DFT results

clean Ru(0001) surface versus an a-Ta₂O₅ surface with 4.7 OH groups per nm², initial uptake of bis(ethylcyclopentadienyl)ruthenium after the inhibitor butylphosphonic acid (100 Pa; a full layer wherever it stays), gas-phase precursor at a pressure of 10 Pa by transition-state theory on rev-vdW-DF2//r²SCAN+rVV10 (no better than guessing on published processes) (remark: this method missed its lab check on sticking probabilities; first steps on ideal surfaces, not a film's selectivity; one patch of a glass that a learned potential made; the slab has a lower form; this approach missed its lab check on selectivity; uptake on Ru(0001) may be too low; uptake on Ta2O5 may be too low) => log10(R_Ru(0001)/R_Ta₂O₅) for uptake at 150 °C -14.0, log10(R_Ru(0001)/R_Ta₂O₅) for uptake at 250 °C -11.2